DFT results

Within DFT-r2SCAN, HfO2 (Pca21) (-1% biaxial strain in the (100) plane) is found to have a maximum first-shell bond length around hafnium of 2.233 Å and a relative change in the (100) interplanar spacing of 0.669 %.